crystal; case; theory; remark; electron barrier height for polarization directed away from the interface [eV]; φ_Bn at the interface where P points from the film into the electrode [eV]; p-type Schottky barrier with polarisation pointing away from the interface [eV]; hole Schottky barrier height with polarization pointing toward the interface [eV]
(001)-oriented polar orthorhombic Hf₀.₅Zr₀.₅O₂ (space group Pca2_1) between short-circuited titanium-terminated TiN(111) electrodes; 8 cation planes thick, ordered alloy, rock-salt TiN strained to fit the film, abrupt single-domain model, polarization counted from cubic fluorite, with Y in place of all the outermost cations and 1/2 O removed for each outermost cation at its top interface, polarized toward the top interface; TASK on r2SCAN+rVV10 geometries; the same calculation in HSE06 missed its lab check; 1.05; 0.59; 4.27; 4.74
(111)-oriented polar orthorhombic Hf₀.₅Zr₀.₅O₂ (space group Pca2_1) between short-circuited (0001)-oriented ruthenium electrodes; 6 cation planes thick, ordered alloy, hcp Ru strained to fit the film, abrupt single-domain model, polarization counted from cubic fluorite, with Sc in place of all the outermost cations and 1/2 O removed for each outermost cation at its top interface, polarized toward the top interface; RPBE on r2SCAN+rVV10 geometries; the same calculation in HSE06 missed its lab check; 1.61; 1.93; 2.49; 2.17